BiCu<sub>2</sub>PS<sub>2</sub> (space group I4/mmm); MACE-MPA-0 (machine-learned potential); lowest optical phonon at the zone centre (negative if imaginary) -73.12 cm⁻¹
In3Na5O4 (space group P2); SevenNet-l3i5 (machine-learned potential); lowest optical phonon at the zone centre (negative if imaginary) -26.08 cm⁻¹
Zr2VRu3Si3 (space group Amm2); PET-OMat-S (machine-learned potential); lowest optical phonon at the zone centre (negative if imaginary) 102.3 cm⁻¹
GeSc<sub>2</sub>SeTe<sub>3</sub> (space group Imm2); PET-OMat-S (machine-learned potential); lowest optical phonon at the zone centre (negative if imaginary) -60.48 cm⁻¹
Cs2SiF6 (space group Fm-3m), at 2.5 GPa; DFT (PBEsol); lowest optical phonon at the zone centre (negative if imaginary) 77.53 cm⁻¹
tin selenide (SnSe<sub>2</sub>) (space group I-42d); MACE-MPA-0 (machine-learned potential) (remark: doubtful: it relaxed to a cell whose proportions differ from the given one's by over 8%); lowest optical phonon at the zone centre (negative if imaginary) 31.71 cm⁻¹
WC-type NbN (space group P-6m2), uniaxial [1-100] strain of +3%; DFT (PBEsol); lowest optical phonon at the zone centre (negative if imaginary) 509.7 cm⁻¹
Al2Ru (space group Fm-3m), on the lattice of Al2Cu; BLYP; lowest optical phonon at the zone centre (negative if imaginary) 242.3 cm⁻¹
ordered Ga<sub>0.5</sub>Al<sub>0.5</sub>Sb (space group R3m), (0001) in-plane biaxial strain of +2.4%; PET-OMAD-S (machine-learned potential); lowest optical phonon at the zone centre (negative if imaginary) 51.26 cm⁻¹
SiGe (space group P-3m1), +1.5% biaxial strain in the (0001) plane; GFN1-xTB (tight binding); lowest optical phonon at the zone centre (negative if imaginary) 42.20 cm⁻¹
CuPt-ordered GaP<sub>0.5</sub>As<sub>0.5</sub>, (0001) in-plane biaxial strain of +2%; DFT (PBEsol); lowest optical phonon at the zone centre (negative if imaginary) 67.73 cm⁻¹
312 MAX phase Ti<sub>3</sub>C<sub>2</sub>Ge, (0001) in-plane biaxial strain of -1.5%; DFT (PBEsol); lowest optical phonon at the zone centre (negative if imaginary) 86.95 cm⁻¹
AgCuSn intermetallic (space group I4/mmm); PET-OMat-S (machine-learned potential); lowest optical phonon at the zone centre (negative if imaginary) 56.06 cm⁻¹
CuCo<sub>3</sub> intermetallic (space group P4/mmm); EAM (force field); lowest optical phonon at the zone centre (negative if imaginary) 137.6 cm⁻¹
In2CTe (space group R3m), +1% biaxial strain in the (0001) plane; DFT (PBE); lowest optical phonon at the zone centre (negative if imaginary) 55.32 cm⁻¹
TiTaRu<sub>2</sub> intermetallic (space group Fm-3m); DFT (LDA); lowest optical phonon at the zone centre (negative if imaginary) 169.6 cm⁻¹
ruthenium silicide (RuSi) (space group P2<sub>1</sub>3), with the lattice vectors of CoSi; MACE-MPA-0 (machine-learned potential); lowest optical phonon at the zone centre (negative if imaginary) 207.5 cm⁻¹
NiAs-type BaO, (0001) in-plane biaxial strain of +1%; DFT (r2SCAN); lowest optical phonon at the zone centre (negative if imaginary) 76.83 cm⁻¹; mean electronic relative permittivity 4.157; long-wavelength refractive index (mean over directions) 2.039; birefringence (extraordinary less ordinary index) 0.038 [measured: unstrained BaO (cubic, Fm-3m): refractive index 1.9841 (single crystal, at 589 nm, 298 K); unstrained BaO (rock-salt, Fm-3m): electronic permittivity 3.8]
Ti<sub>3</sub>Mo intermetallic (space group Fm-3m); MACE-MPA-0 (machine-learned potential); lowest optical phonon at the zone centre (negative if imaginary) 131.2 cm⁻¹
L1₀-ordered AuAg, (100) in-plane biaxial strain of +0.5%; DFT (PBE); lowest optical phonon at the zone centre (negative if imaginary) 86.38 cm⁻¹
ScGe2TaO6 (space group Fm-3m); DFT (PBE); lowest optical phonon at the zone centre (negative if imaginary) -252.6 cm⁻¹
L10 PtPd, (001) in-plane biaxial strain of +1.5%; PET-OMat-S (machine-learned potential); lowest optical phonon at the zone centre (negative if imaginary) 143.1 cm⁻¹
chalcopyrite AgInS<sub>2</sub>, (110) in-plane biaxial strain of -3%; SevenNet-l3i5 (machine-learned potential); lowest optical phonon at the zone centre (negative if imaginary) 30.88 cm⁻¹
In<sub>7</sub>P<sub>3</sub>Sb<sub>4</sub> (space group Imm2); MACE-MPA-0 (machine-learned potential); lowest optical phonon at the zone centre (negative if imaginary) 30.19 cm⁻¹